Simulation summary

Task: estimate the r2SCAN result for Sc<sub>2</sub>GeSe [#63].
Answer: density of electronic states g(E) within roughly 0.2 eV on either side of the Fermi level 0.424 states/eV per atom

Q: What does r2SCAN give for Y2Rh5P2 [P4/mmm] (remark: doubtful)?
A: The density of electronic states g(E) within roughly 0.2 eV on either side of the Fermi level is 0.460 states/eV per atom.

Q: What does r2SCAN give for TiFe4In [F-43m] (remark: doubtful)?
A: The density of electronic states g(E) within roughly 0.2 eV on either side of the Fermi level is 0.806 states/eV per atom, the DOS spin polarization near E<sub>F</sub> is -34.43 %, the Voigt–Reuss–Hill shear modulus is 80.43 GPa, the VRH Young's modulus is 197.8 GPa, the elastic stiffness coefficient c<sub>11</sub> is 207.2 GPa and the elastic stiffness coefficient c<sub>12</sub> is 79.02 GPa.

Q: What does PBEsol give for Zr<sub>2</sub>CuAsP [#156] (at 2.5 GPa)?
A: The density of electronic states g(E) within roughly 0.2 eV on either side of the Fermi level is 0.516 states/eV per atom.

Q: What does PBEsol give for tungsten diphosphide [#36] (+4.5% shear strain between [001] and [100])?
A: The density of electronic states g(E) within roughly 0.2 eV on either side of the Fermi level is 0.181 states/eV per atom, the energy relative to the unstrained structure is 14.96 meV per atom and the τ<sub>shear</sub> is 7.284 GPa.

Task: estimate the PBEsol result for ordered Au<sub>2</sub>Te<sub>0.5</sub>Se<sub>2.5</sub> [#87] (on the lattice of Ag4TeSe5).
Answer: density of electronic states g(E) within roughly 0.2 eV on either side of the Fermi level 0.427 states/eV per atom

Task: estimate the PBEsol result for NiAl2 [Fm-3m] (on the lattice of PdAl2).
Answer: density of electronic states g(E) within roughly 0.2 eV on either side of the Fermi level 0.480 states/eV per atom, average Fermi velocity 8.458 10⁵ m/s, highest spin moment of any atom 0.000 Bohr magnetons, Poisson's ratio (Hill) 0.236, speed of sound (longitudinal, polycrystalline) 5.725 km/s and speed of sound (shear waves, polycrystal) 3.364 km/s

Task: estimate the PBEsol result for MnTiVO<sub>4</sub> [#8] (+1.6% biaxial strain in the (010) plane) (remark: doubtful: the average over energy may be far from the value at the Fermi level itself, and can even change the other way).
Answer: density of electronic states g(E) within roughly 0.2 eV on either side of the Fermi level 0.352 states/eV per atom

Task: estimate the PBEsol result for Sc<sub>6</sub>AlGaO<sub>2</sub> [#69] (-1.5% uniaxial strain along [010], other dimensions held).
Answer: density of electronic states g(E) within roughly 0.2 eV on either side of the Fermi level 0.567 states/eV per atom, energy relative to the unstrained structure 2.742 meV per atom and uniaxial stress (tension positive) -3.669 GPa

Task: estimate the SCAN+rVV10 result for FeNiAl2 [P4/mmm].
Answer: density of electronic states g(E) within roughly 0.2 eV on either side of the Fermi level 0.442 states/eV per atom and average Fermi velocity 4.026 10⁵ m/s

Q: What does r²SCAN+rVV10 give for Nb3Co2Al3 [P-62m]?
A: The density of electronic states g(E) within roughly 0.2 eV on either side of the Fermi level is 0.353 states/eV per atom, the DOS spin polarization near E<sub>F</sub> is -6.41 % and the highest spin moment of any atom is 1.092 Bohr magnetons.

Q: What does GFN1-xTB (tight binding) give for SnSi<sub>8</sub>C [#160] (at 9 GPa)?
A: The density of electronic states g(E) within roughly 0.2 eV on either side of the Fermi level is 0.246 states/eV per atom.

Task: estimate the r2SCAN result for Mn<sub>2</sub>CoMg [#216] (on the lattice of Mn2CoAl).
Answer: density of electronic states g(E) within roughly 0.2 eV on either side of the Fermi level 0.945 states/eV per atom, average Fermi velocity 2.191 10⁵ m/s, DOS spin polarization near E<sub>F</sub> -58.54 % and highest spin moment of any atom 3.486 Bohr magnetons

Task: estimate the WC result for Ag<sub>8</sub>Ga [#139] (remark: doubtful).
Answer: density of electronic states g(E) within roughly 0.2 eV on either side of the Fermi level 0.304 states/eV per atom

Q: What does LDA give for Sc6RuSe2 [P-62m] (at 12 GPa)?
A: The density of electronic states g(E) within roughly 0.2 eV on either side of the Fermi level is 0.899 states/eV per atom.

Q: What does r2SCAN give for Hf5Au3 [P4/mmm] (+3% shear strain between [110] and [001])?
A: The density of electronic states g(E) within roughly 0.2 eV on either side of the Fermi level is 0.629 states/eV per atom, the energy relative to the unstrained structure is 3.726 meV per atom and the τ<sub>shear</sub> is 2.072 GPa.

Q: What does PBEsol give for LaRu<sub>2</sub>FeO<sub>6</sub> [#146]?
A: The density of electronic states g(E) within roughly 0.2 eV on either side of the Fermi level is 0.539 states/eV per atom, the DOS spin polarization near E<sub>F</sub> is 68.36 % and the highest spin moment of any atom is 3.603 Bohr magnetons.

Q: What does vdW-DF-cx give for Al<sub>5</sub>N<sub>3</sub>P<sub>2</sub> [#139]?
A: The density of electronic states g(E) within roughly 0.2 eV on either side of the Fermi level is 0.162 states/eV per atom.

Task: estimate the HSE06 result for Lu<sub>2</sub>ZnSi [#123] (remark: doubtful).
Answer: density of electronic states g(E) within roughly 0.2 eV on either side of the Fermi level 0.345 states/eV per atom

Task: estimate the PBEsol result for Nb<sub>4</sub>Al [#69] (-1.5% uniaxial strain along [001]).
Answer: density of electronic states g(E) within roughly 0.2 eV on either side of the Fermi level 0.993 states/eV per atom, energy relative to the unstrained structure 2.059 meV per atom and uniaxial stress (tension positive) -2.486 GPa

Task: estimate the LAK result for hexagonal WC [P-6m2].
Answer: density of electronic states g(E) within roughly 0.2 eV on either side of the Fermi level 0.118 states/eV per atom

Q: What does PBEsol give for MgHf<sub>3</sub>N<sub>4</sub> [#139] (+2.25% uniaxial strain along [001])?
A: The density of electronic states g(E) within roughly 0.2 eV on either side of the Fermi level is 0.193 states/eV per atom, the energy relative to the unstrained structure is 7.841 meV per atom and the uniaxial stress (tension positive) is 9.868 GPa.

Q: What does r²SCAN+D3(BJ) give for HfZr<sub>2</sub>STe<sub>5</sub> [#8]?
A: The density of electronic states g(E) within roughly 0.2 eV on either side of the Fermi level is 0.175 states/eV per atom.

Task: estimate the HSE12s result for Sc<sub>2</sub>Ni<sub>6</sub>B [#225] (+2.4% uniaxial strain along [110], other dimensions held).
Answer: density of electronic states g(E) within roughly 0.2 eV on either side of the Fermi level 0.523 states/eV per atom, energy relative to the unstrained structure 1.074 meV per atom and uniaxial stress (tension positive) 2.725 GPa